Compound; Case; Functional; Remark; Average ECN of Sr; Mean strontium bond length ⟨d⟩ [Å]; Average net Bader charge per Sr atom [e]; Minimum distance between Sr and the oxygen vacancy [Å]; Average change in bond vectors far from the dopants [Å]
unsupported 6-cation-layer slab model of the rutile (P42/mnm) TiO2 (110) surface; 2×1 cell, bare, 1 Sr on Ti sites and 1 O vacancy per 38 Å² cell, dopants in the outermost cation layer; r²SCAN+rVV10; not checked against measurements; 6.7; 2.552; 1.65; 1.39; 0.02